With PBEsol, we obtain for MnAlO3 [R-3] (remark: not the ground state) a net spin moment of 0.80 Bohr magnetons per atom.
With PBEsol, we obtain for tetragonal Ni9Co2As [#123] (-1.6% biaxial strain in the (001) plane) a net spin moment of 0.64 Bohr magnetons per atom.
Calculations on monoclinic Ni3Pt4Co2Fe3 [#10] with EV93 yield a net spin moment of 1.34 Bohr magnetons per atom.
With HSE12, we obtain for trigonal Al4NiCo3 [#156] a net spin moment of 0.66 Bohr magnetons per atom.
With AK13, we obtain for monoclinic RuLu2LiO6 [#12] a net spin moment of 0.30 Bohr magnetons per atom.
Calculations on cubic Al4Ni4Ru3FeMn4 [#215] with PBEsol yield a net spin moment of 0.99 Bohr magnetons per atom.
With LDA (VWN), we obtain for L12 Fe3Ga [Pm-3m] (-0.75% uniaxial strain along [111]) a net spin moment of 1.67 Bohr magnetons per atom.
With r²SCAN+rVV10, we obtain for hexagonal In2CuS4 [#186] a net spin moment of 0.05 Bohr magnetons per atom.
Calculations on Co2NiPt2 [R3m] with AM05 yield a net spin moment of 1.03 Bohr magnetons per atom.
With PBEsol, we obtain for CrAs2 [Pnn2] (at 5 GPa) a net spin moment of 0.00 Bohr magnetons per atom.
Calculations on rhombohedral SnCoF6 [#148] with AM05 yield a net spin moment of 0.38 Bohr magnetons per atom.
With r2SCAN, we obtain for tetragonal IrCo7 [#139] a net spin moment of 1.81 Bohr magnetons per atom.